Compound & Space group & System & Theory & Remark & Work function φ [eV] \\
\hline
Pd5SnTe2 & I4/mmm & sheet, 2 layers & r²SCAN+D3(BJ) & doubtful & 4.50 \\